r2SCAN on HSE06 geometries run on aluminum nitride (AlN), Hf-on-Al substitution adjacent to a Hf-on-Al substitution, charge 0, spin 1, about Cs symmetry, nucleus: N with 2 Al at 1.80 to 1.85 Å and 2 Hf at 2.06 Å, 2.06 Å from the atom with the most spin (remark: the ground state is unsure) finished: quadrupole coupling eQVzz/h of ¹⁴N = 0.54 MHz, net spin on the atom (in its Voronoi cell) = 0.122 electrons